Calculated properties

When a Vac(Si)^0 center in ScCu2Si (space group Cmcm) (simulation box of 32 atoms) is calculated with r²SCAN, the mean outward shift of the defect site's first shell of neighbours is -0.044 Å and the largest shift of a host atom is 0.165 Å.
We ran r²SCAN on a neutral Cd vacancy (next to 2 Se and 2 Te) in Cd8SSe2Te5 (space group Pmm2) (32-atom cell) and found that its mean outward shift of the defect site's first shell of neighbours is -0.256 Å and its largest shift of a host atom is 0.418 Å.
When a Va(C)^0 center (next to 3 Ta and 3 V) in TaNb3V2C3 (space group P3m1) (simulation box of 36 atoms) is calculated with r²SCAN, the mean outward shift of the defect site's first shell of neighbours is 0.041 Å and the largest shift of a host atom is 0.085 Å.
When a Vac(Fe)^0 center in Ba3MgFe2O9 (space group P-3m1) (simulation box of 30 atoms) is calculated with r²SCAN, the mean outward shift of the defect site's first shell of neighbours is 0.357 Å and the largest shift of a host atom is 0.420 Å.
When a Vac(In)^0 center in InAl5PAs5 (space group P3m1) (simulation box of 48 atoms) is calculated with r²SCAN, the mean outward shift of the defect site's first shell of neighbours is -0.272 Å and the largest shift of a host atom is 0.407 Å.
When an In(As)^0 center (site 3 of 8) in ordered In0.625Al0.375As (space group Pm) (simulation box of 32 atoms) is calculated with r²SCAN, the mean outward shift of the defect site's first shell of neighbours is 0.130 Å and the largest shift of a host atom is 0.249 Å.
We ran r²SCAN on a Sb(In)^0 center (site 6 of 8) in ordered InP0.625Sb0.375 (space group Pm) (simulation box of 32 atoms) and found that its mean outward shift of the defect site's first shell of neighbours is 0.107 Å and its largest shift of a host atom is 0.339 Å.
We ran r²SCAN on a Va(O)^0 center (site 1 of 4) in V2TaNbO8 (space group Cmm2) (simulation box of 24 atoms) and found that its mean outward shift of the defect site's first shell of neighbours is 0.095 Å and its largest shift of a host atom is 0.224 Å.
When a Vac(Sr)^0 center in strontium hafnate (space group R-3c) (simulation box of 30 atoms) is calculated with r²SCAN (remark: doubtful: the cell's symmetry or starting geometry may have kept it from a lower structure), the mean outward shift of the defect site's first shell of neighbours is 0.202 Å and the largest shift of a host atom is 0.202 Å.
When a Vac(Al)^0 center in Ba3AlN3 (space group P6_3/m) (simulation box of 42 atoms) is calculated with r²SCAN, the mean outward shift of the defect site's first shell of neighbours is 0.634 Å and the largest shift of a host atom is 0.661 Å.
We ran r²SCAN+D3(BJ) on a neutral W vacancy in 2H-WS2 (space group P63/mmc) (24-atom cell) and found that its mean outward shift of the defect site's first shell of neighbours is 0.017 Å and its largest shift of a host atom is 0.095 Å.
We ran r²SCAN on a Vac(La)^0 center in LaAgOSe (space group P4/nmm) (simulation box of 32 atoms) and found that its mean outward shift of the defect site's first shell of neighbours is 0.262 Å and its largest shift of a host atom is 0.262 Å.
When a Vac(Cl)^0 center (12-fold site) in cotunnite-type europium(II) chloride (simulation box of 24 atoms) is calculated with GGA-PBEsol, the mean outward shift of the defect site's first shell of neighbours is -0.095 Å and the largest shift of a host atom is 0.215 Å.
When a Vac(Pt)^0 center (site 3 of 3) in Ca2Pt4CuGe3 (space group P-4m2) (simulation box of 30 atoms) is calculated with r²SCAN, the mean outward shift of the defect site's first shell of neighbours is -0.241 Å and the largest shift of a host atom is 0.523 Å.
When a Vac(Ge)^0 center (site 4 of 6) in SnGe6Se3Te4 (space group Cm) (simulation box of 42 atoms) is calculated with r²SCAN+rVV10, the mean outward shift of the defect site's first shell of neighbours is 0.258 Å and the largest shift of a host atom is 0.269 Å.
When a Vac(Na)^0 center in NaNbS6 (space group Cc) (simulation box of 32 atoms) is calculated with HSE, the mean outward shift of the defect site's first shell of neighbours is -0.009 Å and the largest shift of a host atom is 0.239 Å.
When a Vac(Ti)^0 center (13-fold site) in Ti6PdSb2 (space group P31m) (simulation box of 27 atoms) is calculated with r²SCAN, the mean outward shift of the defect site's first shell of neighbours is -0.012 Å and the largest shift of a host atom is 0.130 Å.
We ran r²SCAN on a neutral In vacancy in Au2Zn2In (space group I4/mmm) (25-atom cell) and found that its mean outward shift of the defect site's first shell of neighbours is 0.108 Å and its largest shift of a host atom is 0.158 Å.
We ran r²SCAN on a Vac(O)^0 center (site 2 of 3) in Sr2Zn3O5 (space group Immm) (simulation box of 50 atoms) and found that its mean outward shift of the defect site's first shell of neighbours is 0.000 Å and its largest shift of a host atom is 0.174 Å.
When a neutral Ir vacancy in V2IrC (space group P63/mmc) (32-atom cell) is calculated with r²SCAN, the mean outward shift of the defect site's first shell of neighbours is -0.023 Å and the largest shift of a host atom is 0.061 Å.
When a neutral Bi-on-Sn antisite (site 1 of 2) in LiSn2BiSe4 (space group P2/m) (32-atom cell) is calculated with r²SCAN, the mean outward shift of the defect site's first shell of neighbours is -0.003 Å and the largest shift of a host atom is 0.173 Å.
When a Va(V)^0 center (site 1 of 2) in V3Sn (space group P4/mmm) (simulation box of 32 atoms) is calculated with r²SCAN, the mean outward shift of the defect site's first shell of neighbours is -0.064 Å and the largest shift of a host atom is 0.155 Å.
When a Vac(C)^0 center (site 4 of 4) in ordered Si0.25Ge0.75C (space group Cm) (simulation box of 32 atoms) is calculated with r²SCAN, the mean outward shift of the defect site's first shell of neighbours is 0.009 Å and the largest shift of a host atom is 0.174 Å.
When a neutral Si vacancy (next to 3 Au) in Y2AuCuSi2 (space group P-6m2) (24-atom cell) is calculated with r²SCAN, the mean outward shift of the defect site's first shell of neighbours is -0.055 Å and the largest shift of a host atom is 0.055 Å.
We ran r²SCAN on a neutral Hg vacancy in Cd2HgSe3 (space group P21) (24-atom cell) and found that its mean outward shift of the defect site's first shell of neighbours is -0.171 Å and its largest shift of a host atom is 0.197 Å.
We ran r²SCAN on a Vac(Ga)^0 center (5-fold site) in Sc3In3Ga2N8 (space group Cm) (simulation box of 48 atoms) and found that its mean outward shift of the defect site's first shell of neighbours is 0.255 Å and its largest shift of a host atom is 0.282 Å.
We ran r²SCAN on a neutral Al-on-Te antisite in Al2SnTe (space group I-42d) (32-atom cell) and found that its mean outward shift of the defect site's first shell of neighbours is -0.104 Å and its largest shift of a host atom is 0.105 Å.
When a Vac(Cu)^0 center (site 4 of 4) in ScCu8Sn3 (space group P3m1) (simulation box of 36 atoms) is calculated with r²SCAN, the mean outward shift of the defect site's first shell of neighbours is -0.028 Å and the largest shift of a host atom is 0.079 Å.
When a Cl(N)^0 center in calcium nitride chloride (space group P6_3/mmc) (simulation box of 32 atoms) is calculated with r²SCAN, the mean outward shift of the defect site's first shell of neighbours is 0.214 Å and the largest shift of a host atom is 0.214 Å.
When a neutral Ba vacancy in Ba2Pt5Ga4 (space group Fmmm) (33-atom cell) is calculated with r²SCAN, the mean outward shift of the defect site's first shell of neighbours is -0.047 Å and the largest shift of a host atom is 0.409 Å.
We ran r²SCAN on an As(In)^0 center (site 2 of 4) in In4GaAl2As7 (space group R3m) (simulation box of 42 atoms) and found that its mean outward shift of the defect site's first shell of neighbours is -0.005 Å and its largest shift of a host atom is 0.067 Å.
We ran r²SCAN on a Vac(Ta)^0 center in Ti3TaC (space group C2/m) (simulation box of 30 atoms) and found that its mean outward shift of the defect site's first shell of neighbours is -0.002 Å and its largest shift of a host atom is 0.194 Å.